Computed values

Crystal & Space group & Method & Result \\
\hline
Prussian blue analogue CdPdC6N6 & - & r2SCAN & average Bader charge of Cd 1.45 e; average Bader charge of Pd 1.01 e; average Bader charge of C 0.95 e; average Bader charge of N -1.36 e \\
Ho3Co11B4 & P6/mmm & r2SCAN & average Bader charge of Ho 1.54 e; average Bader charge of Co -0.24 e; average Bader charge of B -0.50 e \\
ZrP2 & P4/nmm, #129 & r2SCAN & average Bader charge of Zr 1.80 e; average Bader charge of P -0.90 e \\
Co7Sm2B3 & P6/mmm, #191 & r2SCAN & average Bader charge of Sm 1.44 e; average Bader charge of Co -0.20 e; average Bader charge of B -0.50 e \\
V2FeNaO7 & C2, #5 & r2SCAN+U & average Bader charge of Na 0.90 e; average Bader charge of Fe 2.03 e; average Bader charge of V 2.31 e; average Bader charge of O -1.08 e \\
Cr2EuAs2 & I4/mmm, #139 & r2SCAN & average Bader charge of Eu 1.42 e; average Bader charge of Cr 0.68 e; average Bader charge of As -1.39 e \\
SnPbY & Cmcm, #63 & r2SCAN & average Bader charge of Y 1.55 e; average Bader charge of Pb -0.50 e; average Bader charge of Sn -1.05 e \\
IrTi3S6 & R-3, #148 & r2SCAN & average Bader charge of Ti 1.72 e; average Bader charge of Ir 0.51 e; average Bader charge of S -0.94 e \\
Rh3Ba8F & R-3m, #166 & r2SCAN+rVV10 & average Bader charge of Ba 0.79 e; average Bader charge of Rh -1.75 e; average Bader charge of F -0.91 e \\
Sn3IrRh2La3 & P-62m, #189 & r2SCAN & average Bader charge of La 1.42 e; average Bader charge of Rh -1.29 e; average Bader charge of Ir -1.48 e; average Bader charge of Sn -0.07 e \\
RhMnCa2O6 & P21/m, #11 & r2SCAN+U & average Bader charge of Ca 1.60 e; average Bader charge of Mn 1.98 e; average Bader charge of Rh 1.63 e; average Bader charge of O -1.13 e \\
V2MnCoIr2Ga2 & P-4m2 & r2SCAN & average Bader charge of V 1.12 e; average Bader charge of Mn 0.35 e; average Bader charge of Co -0.08 e; average Bader charge of Ir -1.62 e; average Bader charge of Ga 0.36 e \\
PtMnTeO6 & P-31c, #163 & r2SCAN+U & average Bader charge of Mn 1.64 e; average Bader charge of Pt 1.65 e; average Bader charge of Te 3.34 e; average Bader charge of O -1.10 e \\
Sn2Y4Ge & C2/m, #12 & r2SCAN & average Bader charge of Y 1.52 e; average Bader charge of Sn -1.92 e; average Bader charge of Ge -2.24 e \\
Ru2HoP2 & I4/mmm, #139 & r2SCAN & average Bader charge of Ho 1.68 e; average Bader charge of Ru -0.33 e; average Bader charge of P -0.51 e \\
CeSmN2 & R-3m & r2SCAN & average Bader charge of Ce 1.82 e; average Bader charge of Sm 1.78 e; average Bader charge of N -1.80 e \\
PdSmKO3 & C2/m, #12 & r2SCAN & average Bader charge of K 0.82 e; average Bader charge of Sm 2.16 e; average Bader charge of Pd 0.75 e; average Bader charge of O -1.24 e \\
AgCoY2C & P4/mmm, #123 & r2SCAN & average Bader charge of Y 1.70 e; average Bader charge of Co -0.27 e; average Bader charge of Ag -1.42 e; average Bader charge of C -1.71 e \\
Y6OsBr10 & P-1 & r2SCAN+rVV10 & average Bader charge of Y 1.78 e; average Bader charge of Os -3.04 e; average Bader charge of Br -0.76 e \\
ordered TiI0.5Br1.5 & Pmn21, #31 & r2SCAN+U+rVV10 & average Bader charge of Ti 1.44 e; average Bader charge of I -0.66 e; average Bader charge of Br -0.74 e \\
InIr2B & Imm2, #44 & r2SCAN & average Bader charge of Ir -0.47 e; average Bader charge of In 0.68 e; average Bader charge of B 0.26 e \\
Sn2Pt9Sb & P4/mmm, #123 & r2SCAN & average Bader charge of Pt -0.39 e; average Bader charge of Sn 1.24 e; average Bader charge of Sb 1.06 e \\
TlPuC2O6 & C2/c, #15 & r2SCAN+U & average Bader charge of Tl 0.85 e; average Bader charge of Pu 2.28 e; average Bader charge of C 2.36 e; average Bader charge of O -1.31 e \\
GaZnLa4O & Cmcm, #63 & r2SCAN & average Bader charge of La 1.21 e; average Bader charge of Zn -1.57 e; average Bader charge of Ga -1.80 e; average Bader charge of O -1.46 e \\